| compound | symmetry | system | functional | lattice thermal conductivity along c at 300 K by the Boltzmann equation in r2SCAN [W/(m K)] |
|---|---|---|---|---|
| MgHf(BO$_3$)$_2$ | No. 148 | temperature: 300 | r²SCAN | 7.96 |